{"compound": "α-cristobalite SiO2(101) with 4.9 single silanols per nm²", "system": "reaction O-H* + GeCl4 + MeNH2 → O-GeCl3* + MeNH2·HCl (first ligand exchange), 1.63 nm² cell", "method": "transition-state theory on rev-vdW-DF2//r2SCAN+rVV10", "remark": "r2SCAN+rVV10 missed its lab check on barriers; the products lie above the transition state", "log_10 k(100 °C) for barrier crossing by the adsorbed reactant (k in s⁻¹)": 7.2, "log_10 k(200 °C) for barrier crossing by the adsorbed reactant (k in s⁻¹)": 8.1, "log_10 k(300 °C) for barrier crossing by the adsorbed reactant (k in s⁻¹)": 8.7, "log_10 k(400 °C) for barrier crossing by the adsorbed reactant (k in s⁻¹)": 9.0}